Simulation summary

r²SCAN+rVV10 run on Ru(0001), with a quarter layer of O in hcp hollows (2×2), surface Ru atom (bonded to 9 Ru, and to C of the adsorbate; 1.2 Å below the adsorbate-free surface's top heavy atom) beside intact adsorbed hexafluorobutadiene, coverage 0.99 per nm² (remark: at best metastable, as a reacted form is lower; a bond of the surface opens) finished: lower end of the Ru–Ru bond-length range = 2.57 Å, longest Ru-Ru bond distance = 2.74 Å, Ru–C bond length to the adsorbate = 2.10 Å